Calculated properties

compound, space group, case, theory, remark, result
the reaction CH3C(CH2)CH2* → tmm* + H* on Cu(111), -, tmm: trimethylenemethane, harmonic transition-state theory on rev-vdW-DF2, this method missed its lab check on barriers, "log10 of the forward rate constant in s⁻¹ (200 °C) 2.8; log10 of the forward rate constant in s⁻¹ (300 °C) 4.5; log10 of the forward rate constant in s⁻¹ (400 °C) 5.7; log10 of the backward rate constant in s⁻¹ (300 °C, per site at unit coverages) 7.5"
hexagonal Ru, #194, "Cl interstitial at a basal ⟨a⟩ edge dislocation, 1/3⟨11-20⟩(0001) slip system, line direction ξ = ⟨1-100⟩, 1 defect per 9.3 Å of line length", r²SCAN on PBEsol geometries, this method missed its lab check in other metals, binding energy to the dislocation (positive if they attract) 5.54 eV
solid Hf(C4H9Se)2(C5H5)2 (C4H9Se has SMILES CC(C)(C)[Se-]), -, "molecular crystal, space group P41212, 4 formula units per primitive cell, hypothetical packing copied from the Zr analogue", rev-vdW-DF2, "this method missed its lab check on differences between like compounds; probably too high, as the crystal has no thermal expansion or disorder", sublimation entropy at 298 K and 1 bar 238 J/(mol K)
amorphous In-Ga-Zn oxide (In:Ga:Zn = 1:1:4), -, "Zn atom (bonded to 4 O; to 3 O without the defect; 3.87 Å from the defect) at an O vacancy holding one H (charge -1; as H on metal; the missing O was bonded to 1 In, 1 Ga and 2 Zn; nearest metals Zn at 1.6 Å, In at 1.6 Å, Zn at 2.1 Å, Zn at 2.4 Å and Ga at 2.9 Å)", r2SCAN meta-GGA, "such values missed their lab check; a learned potential made the glass; it may ionize in a larger cell; metals trap two of the electrons, and in HSE06 such forms are almost never as stable as charge +1", quadrupole coupling C_Q of ⁶⁷Zn 31.3 MHz; field-gradient asymmetry η 0.19
alpha-Al2O3, R-3c, "interstitial C, charge +4, atom: C with 4 O at 1.37 to 1.43 Å and 2 Al at 2.18 to 2.24 Å, part of the defect", r²SCAN ΔSCF, "such values missed their lab check; metastable, as the same atoms form a lower defect; less sure, as charge may have moved towards the hole", core-level C 1s binding-energy shift (relative to C on Al's site at charge +1) 2.23 eV; final-state (screening) part of the C 1s shift (relative to C on Al's site at charge +1) 0.25 eV
gas-phase dissociative electron attachment e⁻ + PdCp → Pd + Cp⁻, -, -, B2GP-PLYP-D3(BJ)//ωB97X-D3(BJ), not checked against measurements; a structure keeps a stray imaginary mode, thermochemical threshold energy at 0 K 0.05 eV
prereaction complex for HF(g) + Si(NH2)(OSiH3)3(g) → NH3(g) + SiF(OSiH3)3(g), -, singlet; second reactant: a molecular model of an amino group on oxide; surface modeled: silicon oxynitride, r²SCAN-D4//ωB97X-D3(BJ), not checked against measurements, enthalpy at 298 K relative to the separated reactants -47.7 kJ/mol
aqueous cleavage of the Si-As bond of Si(OH)3-AsH2 (a cluster model of arsenic-doped silicon) by HF, -, "3 additional explicit water molecules, 1 M etchant, associative mechanism", ωB97M-V/SMD//B3LYP-D4, this method missed its lab check, electronic energy of the product complex relative to the separated reactants -132.5 kJ/mol